PBEsol run on LaCuPdIn in R3m, on the lattice of LaPtPdIn finished: phonon resistivity ρ_ph perpendicular to c at room temperature = 31.48 μΩ-cm, phonon-limited electrical resistivity ρ_c at room temperature = 112.1 μΩ-cm, electron-phonon coupling constant λ = 0.827, electron MFP at room temperature = 3.277 nm
PBEsol run on MgGeP₂O₈ in C2/m, ε_[001] = +1%, uniaxial finished: strain energy = 0.349 meV atom⁻¹, uniaxial stress σ (positive in tension) = 1.056 GPa
r²SCAN+SOC run on Zr₂VC in P-6m2 finished: cell volume per atom = 16.2 Å³ per atom
HSE06 run on TiSiO₄ in I-4, -1.5% (001) biaxial strain (remark: doubtful: the result may owe much to the strain of another method's geometry) finished: calculated smallest direct gap = 6.157 eV
HISS run on MgScSi₂ in P4/mmm, lattice fixed to that of MgScGe₂ (remark: without LO-TO splitting) finished: maximum zone-center phonon frequency (no LO-TO splitting) = 284 cm⁻¹
PBEsol run on MgCdHgSe3 in Imm2 finished: bulk elastic modulus = 50 GPa
PET-OMat-S (machine-learned potential) run on EuLa₂Ga₃ in P4/mmm finished: bulk elastic modulus = 45 GPa
HSE06 run on Ca₂MgSe₃ in Immm finished: calculated energy band gap = 3.20 eV